crystal; theory; remark; defect segregation energy, E_seg, from the IrAl bulk to the boundary (negative for attraction) [eV]
Σ3 (111)[1-10] symmetric tilt grain-boundary diffusion of the substitutional Mo–vacancy pair, vacancy on Al sites, in CsCl-type IrAl; PBEsol; "not checked against measurements; not relaxed in its magnetic state"; -0.83